First-principles data

| crystal | symmetry | system | theory | remark | result |
|---|---|---|---|---|---|
| tetragonal Ti4TaC4 (titanium tantalum carbide) | I4/m | face: (0 0 1) | r²SCAN | - | average surface energy γ_avg of the Wulff particle 2.04 J m⁻²; surface area fraction of the dominant form on the equilibrium crystal shape 63 %; Wulff shape flatness 1.14; particle elongation (Gibbs–Wulff construction) 1; sphericity Ψ of the equilibrium particle shape 0.82; E_f of a 5 nm nanoparticle -0.681 eV atom⁻¹ |
| triclinic Li7Sr8Mg3Ga8Al14N31 | P1 | - | r²SCAN | - | Young's modulus 203 GPa |
| La3CdAlS7 | P63 | - | r2SCAN+rVV10 | - | shear modulus G 30 GPa; Young's modulus 77 GPa |
| WBS4 | P21 | - | r2SCAN+rVV10 | - | mean atomic volume 19 A^3/atom |
| orthorhombic Rh3In6Te (rhodium indium telluride) | Fmm2 | (100) surface | r²SCAN | - | non-dissociative CO2 adsorption energy with the r2SCAN functional -0.16 eV |
| 3C-SiC | F-43m | ion: Cu, by: interstitial, directions: 1 | r2SCAN (on a learned potential's structures, which DFT didn't relax again where its forces were small, with any size correction from that potential's own relaxations) | - | lowest energy barrier for long-range migration of interstitial Cu 1.66 eV |
| MnRu2Ga3 | C2 | neutral Mn vacancy, Mn-rich | r²SCAN | - | defect formation enthalpy ΔH_f 1.6 eV |
| orthorhombic LaInO3 | - | neutral oxygen vacancy defect (Vac_O) | r²SCAN | - | vacancy-induced Δμ_tot 0.00 μ_B |
| rhombohedral Fe-Zn compound Fe9Zn | R-3m | - | r²SCAN | - | crystallographic density D_x 7.96 g cm⁻³; energy relative to competing phases 16 meV/atom; cohesive energy (E_coh) 4.33 eV atom⁻¹; electronic density of states at the Fermi level N(E_F) 0.72 per eV per atom |
| tetragonal Li-Co-Pt compound LiCoPt2 | P4/mmm | - | r²SCAN | the magnetic order is undecided | total magnetic moment per atom 0.0 Bohr magnetons per atom |
| orthorhombic Pd2AlO6 (palladium aluminum oxide) | Pbcn | - | r²SCAN | - | heat of formation -1.1 eV atom⁻¹ |
| orthorhombic Cu3OCl | Cmme | - | r2SCAN+D4 | - | crystallographic density D_x 4.95 g cm⁻³; energy relative to competing phases 65 meV/atom |